DFT results

We ran r2SCAN on Cs2Mn2Au15 in R-3m and found that its density is 13.78 g/cm^3, its energy relative to the most stable decomposition products is 128 meV atom⁻¹, its E_coh is 3.20 eV atom⁻¹ and its electronic density of states at the Fermi level N(E_F) is 0.27 per eV per atom.